Simulation summary

transition-state theory on PBEsol predicts that a lone Si ad-atom on Ir(110) (remark: the same calculation in r2SCAN+rVV10 missed its lab check on barriers; a lower route may have been missed) has a k_hop,2 per path, second-easiest direction (T = 25 °C) of 6.4e-09 s⁻¹, a k_hop,2 per path, second-easiest direction (T = 100 °C) of 9e-05 s⁻¹, a k_hop,2 per path, second-easiest direction (T = 250 °C) of 4.7 s⁻¹ and a k_hop,2 per path, second-easiest direction (T = 400 °C) of 2000 s⁻¹.
transition-state theory on HSE06//r2SCAN+rVV10 with r2SCAN+rVV10's prefactor gives a single indium adatom on the silicon (100)-(2×1) surface with one hydrogen atom bonded to every dimer atom (remark: the same calculation in r2SCAN+rVV10 missed its lab check on barriers; may depend on the cell and k-mesh) a k_hop,2 per path, second-easiest direction (T = 25 °C) of 2e+07 s⁻¹, a k_hop,2 per path, second-easiest direction (T = 100 °C) of 1.6e+08 s⁻¹, a k_hop,2 per path, second-easiest direction (T = 250 °C) of 1.8e+09 s⁻¹ and a k_hop,2 per path, second-easiest direction (T = 400 °C) of 6.7e+09 s⁻¹.
transition-state theory on RPBE with r2SCAN+rVV10's prefactor gives a lone Si ad-atom on Mo(211) (remark: the same calculation in r2SCAN+rVV10 missed its lab check on barriers) a k_hop,2 per path, second-easiest direction (T = 25 °C) of 1.8e-17 s⁻¹, a k_hop,2 per path, second-easiest direction (T = 100 °C) of 1.5e-11 s⁻¹, a k_hop,2 per path, second-easiest direction (T = 250 °C) of 8.1e-05 s⁻¹ and a k_hop,2 per path, second-easiest direction (T = 400 °C) of 0.44 s⁻¹.
transition-state theory on r2SCAN+rVV10 predicts that a single Sb adatom on uncoated InAs(110) (remark: this method missed its lab check on barriers) has a k_hop,2 per path, second-easiest direction (T = 25 °C) of 2.7e-06 s⁻¹, a k_hop,2 per path, second-easiest direction (T = 100 °C) of 0.011 s⁻¹, a k_hop,2 per path, second-easiest direction (T = 250 °C) of 150 s⁻¹ and a k_hop,2 per path, second-easiest direction (T = 400 °C) of 30000 s⁻¹.
transition-state theory on HSE06//r2SCAN+rVV10 predicts that Cl₁ on the siloxane-bridged α-quartz SiO₂(0001) surface (remark: the same calculation in r2SCAN+rVV10 missed its lab check on barriers; the prefactor is assumed, and may be tenfold off; only a scale, as the barrier is under 3 kT) has a k_hop,2 per path, second-easiest direction (T = 25 °C) of 1.8e+12 s⁻¹, a k_hop,2 per path, second-easiest direction (T = 100 °C) of 2.9e+12 s⁻¹, a k_hop,2 per path, second-easiest direction (T = 250 °C) of 5.4e+12 s⁻¹ and a k_hop,2 per path, second-easiest direction (T = 400 °C) of 8.1e+12 s⁻¹.
transition-state theory on RPBE with PBEsol's prefactor predicts that a lone Pt ad-atom on Rh(110) (remark: the same calculation in r2SCAN+rVV10 missed its lab check on barriers) has a k_hop,2 per path, second-easiest direction (T = 25 °C) of 4.8e-10 s⁻¹, a k_hop,2 per path, second-easiest direction (T = 100 °C) of 1e-05 s⁻¹, a k_hop,2 per path, second-easiest direction (T = 250 °C) of 0.90 s⁻¹ and a k_hop,2 per path, second-easiest direction (T = 400 °C) of 490 s⁻¹.
transition-state theory on PBEsol gives a lone P ad-atom on W(211) (remark: the same calculation in r2SCAN+rVV10 missed its lab check on barriers) a k_hop,2 per path, second-easiest direction (T = 25 °C) of 5.3e-09 s⁻¹, a k_hop,2 per path, second-easiest direction (T = 100 °C) of 8.5e-05 s⁻¹, a k_hop,2 per path, second-easiest direction (T = 250 °C) of 5.3 s⁻¹ and a k_hop,2 per path, second-easiest direction (T = 400 °C) of 2400 s⁻¹.
transition-state theory on r2SCAN+rVV10 predicts that a single Pb adatom on uncoated GaN(10-10) (remark: this method missed its lab check on barriers; the program warned about an electronic state; assumes that the spin changes freely along the path) has a k_hop,2 per path, second-easiest direction (T = 25 °C) of 7.6e-08 s⁻¹, a k_hop,2 per path, second-easiest direction (T = 100 °C) of 0.00061 s⁻¹, a k_hop,2 per path, second-easiest direction (T = 250 °C) of 17 s⁻¹ and a k_hop,2 per path, second-easiest direction (T = 400 °C) of 5100 s⁻¹.